Computed values

CeOF (P4/nmm) | PBEsol | formation energy per atom -3.63 eV atom⁻¹
WIr2Co (Amm2) | PBEsol | bulk modulus 351 GPa
Rb2KAg3Sb2 (R-3m) | r2SCAN | calculated minimum direct band gap 1.656 eV
Hf3V5Zn2 (Amm2) | PET-OMat-S (machine-learned potential) | lowest optical phonon frequency at Γ (imaginary shown as negative) 41.82 cm^-1
stannite Cu2CdGeSe4 (I-42m) | HSE06 | formation energy per atom -0.47 eV atom⁻¹
NbSnPtTe6 (R3), -1% biaxial strain parallel to (0001) | rVV10 | electronic density of states near the Fermi level (within about 0.2 eV) 0.551 states/eV per atom | elastic strain energy 1.411 meV per atom | direction-averaged in-plane stress σip (positive for tension) -0.701 GPa
rhombohedral Bi (R-3m), uniaxial strain ∥ [11-20]: +1.5% | HSE06 | calculated electronic band gap 0.00 eV; vs expt.: unstrained Bi (R-3m): smallest direct gap = 0.01 eV (semimetal, gap at L point, approximate)
WTi3S7Te (Pm) | HSE06 | calculated electronic band gap 0.00 eV
Ca2NiO4 (I4/mmm), FM ordering | r2SCAN | formation energy per atom -2.26 eV atom⁻¹
anti-K2NiF4-type Ca4Bi2O, shear strain of +3.6% between the [001] and [100] directions | vdW-DF-C09 | reciprocal of the direction-averaged inverse hole effective mass 0.192 mₑ | elastic strain energy 2.528 meV per atom | shear component of the stress tensor 0.876 GPa
Zr6FeGaSn (P-6), -2% biaxial strain parallel to (0001) | PBEsol | atomic volume 19.7 Å³ per atom
Ti2Si5C7 (R3m), -2.25% biaxial strain in (0001), no Poisson relaxation | r2SCAN | me* 0.53 mₑ
TiWRu3Co2Ni (I2_12_12_1), pressure: 4 GPa | r2SCAN | atomic volume 12.6 Å³ per atom
C6H18Si2Po (C2/c) | rVV10 | formation energy per atom -0.22 eV atom⁻¹
LaPdAuSn2 (P4/nmm), [110] axis strained by +1.5%, remaining dimensions unchanged | optB86b-vdW | electronic density of states near the Fermi level (within about 0.2 eV) 0.433 states/eV per atom
HfVSe2Te2 (P3m1), pressure: 1.5 GPa | rev-vdW-DF2 | electronic density of states near the Fermi level (within about 0.2 eV) 0.538 states/eV per atom | degree of spin polarisation around EF 55.65 % | maximum spin magnetic moment on a single atom 1.258 Bohr magnetons